First-principles data

Ca₂RbO₆I (No. 148)
functional: SevenNet-l3i5 (machine-learned potential)
C44: 30.58 GPa
highest Gamma-point phonon wavenumber of the calculated cell: 687.1 1/cm
isotropic Poisson ratio (VRH): 0.273
longitudinal wave speed cL in a polycrystal: 5.128 km s⁻¹
transverse sound velocity vt of the polycrystalline aggregate: 2.867 km s⁻¹
Debye temperature (elastic): 374.9 K

BaS (No. 194)
functional: PET-OMAD-S (machine-learned potential)
C44: 24.74 GPa
isotropic Poisson ratio (VRH): 0.284
longitudinal wave speed cL in a polycrystal: 3.942 km s⁻¹
transverse sound velocity vt of the polycrystalline aggregate: 2.163 km s⁻¹
Debye temperature (elastic): 227.8 K

InZr₅ (No. 189)
functional: PET-OMat-S (machine-learned potential)
C44: 37.63 GPa
isotropic Poisson ratio (VRH): 0.293
longitudinal wave speed cL in a polycrystal: 4.647 km s⁻¹
transverse sound velocity vt of the polycrystalline aggregate: 2.516 km s⁻¹
Debye temperature (elastic): 293.9 K

ZnIn2SnO6 (R3)
functional: MACE-MPA-0 (machine-learned potential)
C44: 44.93 GPa
isotropic Poisson ratio (VRH): 0.330
longitudinal wave speed cL in a polycrystal: 5.587 km s⁻¹
transverse sound velocity vt of the polycrystalline aggregate: 2.812 km s⁻¹
Debye temperature (elastic): 404.5 K

Rh₃TaTi₂ (No. 123)
functional: SevenNet-l3i5 (machine-learned potential)
C44: 15.02 GPa
isotropic Poisson ratio (VRH): 0.423
longitudinal wave speed cL in a polycrystal: 4.245 km s⁻¹
transverse sound velocity vt of the polycrystalline aggregate: 1.551 km s⁻¹
Debye temperature (elastic): 210.1 K

LiGeNO (No. 160)
functional: PET-OMat-S (machine-learned potential)
C44: 41.58 GPa
isotropic Poisson ratio (VRH): 0.218
longitudinal wave speed cL in a polycrystal: 6.710 km s⁻¹
transverse sound velocity vt of the polycrystalline aggregate: 4.028 km s⁻¹
Debye temperature (elastic): 596.1 K

Ba₃S₂Te (No. 164)
functional: PET-OMAD-S (machine-learned potential)
C44: 31.27 GPa
isotropic Poisson ratio (VRH): 0.265
longitudinal wave speed cL in a polycrystal: 3.777 km s⁻¹
transverse sound velocity vt of the polycrystalline aggregate: 2.136 km s⁻¹
Debye temperature (elastic): 216.4 K

ScMg2Sb (P4/mmm)
functional: PET-OMAD-S (machine-learned potential)
C44: 34.77 GPa
isotropic Poisson ratio (VRH): 0.308

AlLiS₂ (No. 122)
functional: PET-OMAD-S (machine-learned potential)
C44: 32.55 GPa
isotropic Poisson ratio (VRH): 0.298
longitudinal wave speed cL in a polycrystal: 5.977 km s⁻¹
transverse sound velocity vt of the polycrystalline aggregate: 3.208 km s⁻¹
Debye temperature (elastic): 396.0 K

PbSnSSe (R-3m)
functional: DFT (PBEsol)
C44: 50.71 GPa
isotropic Poisson ratio (VRH): 0.263
longitudinal wave speed cL in a polycrystal: 3.785 km s⁻¹
transverse sound velocity vt of the polycrystalline aggregate: 2.146 km s⁻¹
Debye temperature (elastic): 239.9 K

IrTa₇ (No. 139)
functional: SevenNet-0 (machine-learned potential)
C44: 24.15 GPa
isotropic Poisson ratio (VRH): 0.449
longitudinal wave speed cL in a polycrystal: 3.779 km s⁻¹
transverse sound velocity vt of the polycrystalline aggregate: 1.145 km s⁻¹
Debye temperature (elastic): 149.3 K

Mn₃HfP₂ (No. 107)
functional: MACE-MPA-0 (machine-learned potential)
C44: 57.78 GPa
isotropic Poisson ratio (VRH): 0.306
longitudinal wave speed cL in a polycrystal: 5.299 km s⁻¹
transverse sound velocity vt of the polycrystalline aggregate: 2.799 km s⁻¹
Debye temperature (elastic): 391.0 K

Ru₂HfSb (No. 123)
functional: PET-MAD-S 1.6 (machine-learned potential)
C44: 65.72 GPa
isotropic Poisson ratio (VRH): 0.307
longitudinal wave speed cL in a polycrystal: 4.650 km s⁻¹
transverse sound velocity vt of the polycrystalline aggregate: 2.455 km s⁻¹
Debye temperature (elastic): 320.1 K

Cs₄TeSe (No. 123)
functional: PET-OMAD-S (machine-learned potential)
C44: 3.47 GPa
isotropic Poisson ratio (VRH): 0.351
longitudinal wave speed cL in a polycrystal: 2.110 km s⁻¹
transverse sound velocity vt of the polycrystalline aggregate: 1.011 km s⁻¹
Debye temperature (elastic): 90.87 K

NbTiSiC (No. 187)
functional: PET-OMat-S (machine-learned potential)
C44: 146.7 GPa
isotropic Poisson ratio (VRH): 0.245
longitudinal wave speed cL in a polycrystal: 7.695 km s⁻¹
transverse sound velocity vt of the polycrystalline aggregate: 4.471 km s⁻¹
Debye temperature (elastic): 620.2 K

Mn4Pd3Fe (P4/mmm)
functional: PET-OMat-S (machine-learned potential)
C44: 78.41 GPa
isotropic Poisson ratio (VRH): 0.323
longitudinal wave speed cL in a polycrystal: 4.486 km s⁻¹
transverse sound velocity vt of the polycrystalline aggregate: 2.296 km s⁻¹
Debye temperature (elastic): 315.9 K